Computed values

polar orthorhombic (Pca21) HfO2 with Y on 3.12% of the cation sites and V on 3.12% of the cation sites, stress-free, one quasi-random Hf30YVO64 cell, single domain, axis 1 the long one and 3 along the polarization as counted from fluorite
functional: r2SCAN+rVV10
clamped-ion term e33^(0): 0.62 C/m2
ion-relaxation contribution to e33: -2.26 C/m2
clamped-ion elastic stiffness C33: 452 GPa

polar orthorhombic (Pca21) HfO2 with Ba on 3.12% of the cation sites and Ta on 6.25% of the cation sites, stress-free, one quasi-random Hf29Ta2BaO64 cell, single domain, axis 1 the long one and 3 along the polarization as counted from fluorite
functional: r2SCAN+rVV10
clamped-ion term e33^(0): 0.62 C/m2
ion-relaxation contribution to e33: -2.11 C/m2
clamped-ion elastic stiffness C33: 445 GPa

polar orthorhombic (Pca21) ZrO2 with Sc on 6.25% of the cation sites and H on 3.12% of the anion sites, stress-free, one quasi-random Zr30Sc2O62H2 cell, single domain, axis 1 the long one and 3 along the polarization as counted from fluorite
functional: r2SCAN+rVV10
clamped-ion term e33^(0): 0.63 C/m2
ion-relaxation contribution to e33: -2.09 C/m2
clamped-ion elastic stiffness C33: 416 GPa

polar orthorhombic (Pca21) ZrO2 with La on 12.5% of the cation sites and Mo on 6.25% of the cation sites, stress-free, one quasi-random Zr26La4Mo2O64 cell, single domain, axis 1 the long one and 3 along the polarization as counted from fluorite
functional: r2SCAN+rVV10
clamped-ion term e33^(0): 0.59 C/m2
ion-relaxation contribution to e33: -2.74 C/m2
clamped-ion elastic stiffness C33: 403 GPa